First-principles data

Task: estimate the AM05 result for Rb4I3BrF4 in No. 38 (remark: doubtful: it includes the strain energy of another functional's geometry).
Answer: ΔE_mix vs. I4/mmm RbBrF and I4/mmm RbIF -5.514 meV atom⁻¹